Simulation summary

When the solute Co on the (111) surface of Cu (Fm-3m) (unreconstructed, with the A step (close-packed, with a square microfacet), on the vicinal (557) surface with terraces 12.4 Å wide, one Co per 7.6 Å of step, with Co in place of a top-layer Cu atom in the terrace's middle) is calculated with PBEsol, the μ(Co) is 1.4 μ_B.